Computed values

KAuTe2 in P4/mbm / HSE06 / calculated energy gap: 1.2 eV
Sm3Lu3MoTe2 in Pnma / r2SCAN (remark: 4f levels left out) / calculated energy gap: 0.0 eV
Fe2NiRh in P4/mmm / r2SCAN / calculated energy gap: 0.0 eV
RbAu2Br3 in Imm2 / HSE06 / calculated energy gap: 3.3 eV